Calculated properties

CaLa2Zn6 (P6/mmm) (+1.5% uniaxial strain along [0001], other dimensions held) was studied in r²SCAN, where its DOS near E_F (about ±0.2 eV) equals 0.731 states/eV per atom, its strain energy equals 0.825 meV atom⁻¹ and its uniaxial normal stress (compression negative) equals 0.913 GPa. Within HSE, AlCl₃ (No. 148) (cell parameters taken from CoCl₃) is found to have a calculated smallest valence-to-conduction band gap at the same k-point of 6.795 eV. Within r²SCAN+D3(BJ), β-acetonitrile (C₂H₃N) (at p = 1 GPa) is found to have a hole effective mass m_h* harmonically averaged over directions of 1.617 mₑ. In₂ScKBr₆ (No. 146) (at p = 6 GPa) was studied in HSE, where its calculated smallest valence-to-conduction band gap at the same k-point equals 3.111 eV.